First-principles data

compound; system; theory; remark; energy relative to the polar form [meV per 8-atom cell]
an NbOI2-type monolayer of ZrOI2; in a form with no polar shift, on its own relaxed lattice; LDA; "not checked against measurements; it has no polar well"; 0.0
NbOI2-type NbOClI monolayer, Cl/I bridge-ordered, metals dimerized across Cl; in a form with the cell's two metals shifted opposite ways, on the polar form's lattice; r²SCAN; not checked against measurements; 6.85
NbOI2-type NbOFCl monolayer, Cl/F bridge-ordered, metals dimerized across Cl; with no polar displacement, on the polar form's lattice; LDA; "not checked against measurements; it has no polar well"; 0.09
1L-NbOI2 (NbOI2-type); at +4% strain along the halogen-bridged axis with the other axis held, in a form with the cell's two metals shifted opposite ways, on the polar form's lattice; r²SCAN; not checked against measurements; 4.78